Calculated properties

| crystal | space group | case | method | remark | isotropic ¹¹B hyperfine coupling constant [MHz] | b(¹¹B) (A∥ = a + 2b) [MHz] |
|---|---|---|---|---|---|---|
| cubic BN | F-43m | C–vacancy defect pair (C_N–V_N), charge +1, spin 1/2, about Cs symmetry, nucleus: B with 3 N at 1.48 to 1.49 Å, 2.92 Å from the atom with the most spin, mean of 2 alike | DFT-HSE06 | in a test radical the isotropic part was over 25% off the all-electron value | 15.6 | 10.4 |